formula, case, theory, remark, reaction energy at infinite separation of the adsorbed species [eV]
cleavage of chain-like *C6 into 2 *CCC on the (0001) facet of Ru, chain-C6: a chain of bare carbon atoms, RPBE//rev-vdW-DF2, not checked against measurements, -0.45